2H-SnS₂ (space group P-3m1, no. 164) by LDA → volume 22 Å3/atom